formula & space group & case & functional & result \\
\hline
Al$_{2}$MgSe$_{4}$ & I-4 & - & r2SCAN+D3(BJ) & calculated minimum vertical band gap 3.408 eV \\
BrF$_{2}$Na & P6$_{3}$/mmc & uniaxial strain ε = -1% along [0001] & DD-r2SCANH & calculated minimum vertical band gap 5.744 eV \\
ordered Cs$_{0.5}$K$_{0.5}$NaSe & P4mm & lattice fixed to that of CsKNa$_{2}$S$_{2}$ & hybrid DFT (HSE06) & mean NN distance 3.033 Å; mean Se-site bond distance (CN = 4) 2.855 Å \\
F$_{2}$O$_{3}$Te$_{2}$ & P-1 & ε$_{biax}$ = -1% in the (001) plane & PET-MAD-S 1.6+D3(BJ) (machine-learned potential) & lowest zone-center optical phonon frequency (negative if imaginary) 77.64 cm-1 \\
Hg$_{3}$PbS$_{5}$Zn & R3m & - & HSE12s+SOC & electron band mass 0.15 m_0 \\
ordered Al$_{1.5}$Ga$_{0.5}$O$_{3}$ & Pc & - & DFT (PBEsol) & atomic volume 9 Å3/atom \\
Au$_{4}$Ba$_{4}$BiSb$_{3}$ & P-43m & - & DFT (r2SCAN) & atomic volume 33 Å3/atom \\
AlZr$_{5}$ & Cmmm & - & EAM (force field) & atomic volume 23 Å3/atom \\